crystal	space group	method	highest zone-centre vibration of the computed cell [cm⁻¹]
CsK3NaH5	No. 8	r²SCAN	793.8
Hg3Sb2BrCl	P1	LDA	262.5